Calculated properties

- MnFe2Ni [P4mm, No. 99], aluminum replacing nickel (Al_{Ni}), on 1 of 9 sublattice sites: DFT-PBEsol (remark: doubtful: the cells may be in different spin or electronic states, so their differences needn't come from the stated change) spin polarisation near the Fermi level -4.29 %, net spin moment of the cell 23.38 μB, largest spin moment on one atom 2.291 μB